Calculated properties

In2BiSbO4 (P2/m)
functional: HSE06
remark: doubtful: it includes the strain energy of another functional's geometry
enthalpy of mixing ΔH_mix from the R3̄m end members InBiO₂ and InSbO₂: -4.429 meV/atom